Computed values

According to r2SCAN, Zn substituting for Ir at the Σ3 (112)[1-10] symmetric tilt grain boundary in CsCl-type IrAl (most stable site, one solute atom per 0.88 nm²) has a minimum Zn-Ir distance from the solute of 2.57 Å, a minimum Zn-Al distance from the solute of 2.61 Å, a QTAIM charge of the Zn solute of -0.11 e and a Voronoi volume of the Zn solute of 14.2 Å3.